With ωB97M-V//ωB97X-D3(BJ), we obtain for the process ReO₃Br(g) + e⁻ → ReO₂Br(g) + O⁺(g) + 2e⁻ (remark: not checked against measurements) an E_th (thermochemical, 0 K) of 19.49 eV.
Calculations on the reaction RuO(EtCp)* → Ru(EtCp)* + O* on Ru(10-15) with r2SCAN+rVV10//rev-vdW-DF2 (remark: this method puts whole depositions too far uphill) yield a surface reaction energy ΔE, each adsorbate in its own cell of -0.88 eV.
With r2SCAN + Landauer transport, we obtain for the hcp Ru(0001) / one sheet of h-BN / hcp Ru(0001) junction (layers from the bottom up, 13:16:13 surface unit cells, at most 1.4% strain, close-packed rows turned 14° then 14° layer by layer, zigzag rows for the sheet) (remark: this method missed its lab check on sharp joins of pure metals; an idealized interface; a layer is distorted or partly rebuilt) a RA product of 3.08 fΩ m², a mean electron reflection probability of 83.8 % and a Landauer conductance divided by cross-sectional area of 0.2718 ×10¹⁵ S/m².
With r2SCAN ΔSCF on HSE06 geometries, we obtain for a Si atom (bonded to 4 O at 1.60 to 1.64 Å; 2.1 Å into the amorphous SiO2 from the SiO2/HfO2 interface nearest the channel's lower face) in a stack of HfO2/SiO2 on Si(001) (model 2) (remark: atoms' shifts narrowly missed their lab check; one small model of the interface; the frozen core made Si's shifts 12% too large in test molecules; includes this model's interface dipole) a Si 2p CLS vs. mean BE inside the Si of 3.26 eV.
With hybrid DFT (HSE06), we obtain for F_O in amorphous In-Ga-Zn-O (In:Ga:Zn = 1:1:2) (O site with initial bond lengths O–Zn 1.94 and 2.00 Å, O–In 2.12 Å, O–Ga 2.14 Å, Fermi level at the CBM, chemical potentials from ½F₂ and ½O₂) (remark: a learned potential made the glass; not checked against measurements; one site in one model) an E_form, charge state -1 of 0.61 eV.
With r2SCAN+rVV10, we obtain for rutile TiO₂ with 4 Ti replaced by Te in a supercell of 8 formula units (one SQS realization, zero-stress geometry, s.g. P1) (remark: not checked against measurements; functionals give different forms of the rutile cell) a mean bond distance around Ti of 1.905 Å, a shortest Ti bond length of 1.729 Å, a CN_eff(Ti) of 4.5, a Δr_max(Ti) from the ideal site of 0.38 Å, a mean bond distance around Te of 1.976 Å and a shortest Te bond length of 1.875 Å.
Calculations on a Pd interstitial in h-boron nitride (Δμ_i = 0 for all elements, relative to the elemental phases) with r2SCAN+rVV10 with HSE06 band edges (remark: a lower state may be missing; not checked against measurements) yield a ΔH_f (E_F = E_VBM + E_g/2) of 3.09 eV and a stable charge state q at midgap E_F of 0.00 e.
With PBEsol on rescaled r2SCAN geometries, we obtain for O hopping between interstitial positions in CuAl₂ (copper dialuminide) in I4/mcm, no. 140 (remark: not checked against measurements) a diffusion barrier along [001] without ZPE correction of 1.18 eV and a diffusion barrier along [001] with r2SCAN zero-point correction of 1.16 eV.
Calculations on gaseous GeMe2(vinyl) (name: dimethyl(vinyl)germanium) with ωB97M-V without VV10//ωB97X-D3(BJ) yield a dipole moment of 0.52 D.
Calculations on the gas-phase reaction BCl2(NHiPr) → BCl2(NH2) + propene with ωB97M(2)//PBE0-D3(BJ) (remark: not checked against measurements) yield a ΔH_rxn at 298 K of 78.5 kJ/mol.
Calculations on the reaction SiI3N(CH3)2* → SiI2N(CH3)2* + I* on Si-terminated TiSi(210) (axes b < c < a) with RPBE//rev-vdW-DF2 yield an activation energy from the adsorbed reactant of 0.12 eV and a transition-state energy referenced to the vapor-phase reactant of 0.21 eV.
Calculations on P-substituted Si₃Ge (P-4m2 host, 3.12% P occupancy of the Ge sites, 3.8×10²⁰ dopants per cm³) (ordered alloy phase, periodic dopants in the neutral charge state, undoped r2SCAN lattice vectors, spin-orbit effects omitted) with DFT (r2SCAN) (remark: the same calculation in HSE06 missed its lab check) yield an optical effective mass of the undoped host in the rigid-band approximation at the same electron concentration of 0.432 m₀ and an unscreened plasma energy of the undoped host in the rigid-band approximation at the same electron concentration of 1.10 eV.
Calculations on an O atom (bonded to 4 In; 3.70 Å from the defect) at interstitial H (charge -1; as a hydroxyl; nearest metals In at 2.4 Å, In at 2.5 Å, In at 2.6 Å, In at 2.7 Å and In at 2.9 Å) in a-InGaZnO (In:Ga:Zn = 10:1:1) with DFT (r2SCAN) (remark: not checked against measurements; a learned potential made the glass; the structure isn't a minimum in HSE06; it may ionize in a larger cell; metals trap two of the electrons, and in HSE06 such forms are almost never as stable as charge +1; includes a lasting rearrangement of the glass; without the cell's charged background, about 0.2 eV higher per unit of positive charge; with the core hole its sign may differ) yield an O 1s binding energy shift in the initial-state approximation, relative to the O mean in the pristine film of 0.17 eV and an initial-state contribution to the O 1s binding energy shift, referenced to the same atom with no defect present of -0.24 eV.
With PBEsol on HSE06 geometries, we obtain for Si-site P in β-silicon nitride (charge 0, spin 1/2, about C1 symmetry, nucleus: Si with 4 N at 1.72 to 1.74 Å, 3.15 Å from the atom with the most spin) (remark: this charge is never the stable one) a net unpaired spin inside the atomic Voronoi polyhedron of 0.040 electrons.
With DFT-PBEsol, we obtain for interstitial N at the Σ3 (112)[11̄0] symmetric tilt grain boundary in RuAl with the CsCl structure (0.87 nm² per solute atom) (remark: not checked against measurements) a ground-state-site segregation energy from an interstitial site in bulk RuAl (negative if energetically favourable) of -1.06 eV.
Calculations on (cyclopentadienyl)trimethoxohafnium adsorbed on a full inhibitor layer of (dimethylamino)trimethylsilane (bound by SiMe3(NMe2) + H* → SiC3H9* + C2H7N; 2.8 per nm²), less one molecule per cell, on amorphous SiO₂ with 4.1×10¹⁴ OH/cm² (1.45 nm² surface unit cell) with r2SCAN+rVV10 (remark: not checked against measurements; one patch of a glass that a learned potential made; the slab has a lower form) yield a molecular adsorption energy (negative if bound) of -0.75 eV.